Simulation summary

## Ti9O17 in #12
r²SCAN results
bulk modulus: 168 GPa

## Cs2ZrSnTe4 in #10
r²SCAN+rVV10 results
bulk modulus: 31 GPa